compound; symmetry; functional; result
intermetallic CaMg₂La; Fm3̄m, no. 225; PBEsol; bulk modulus 32 GPa
intermetallic HfTaNi₆; P6̄m2, no. 187; MS1; energy of formation -0.42 eV/atom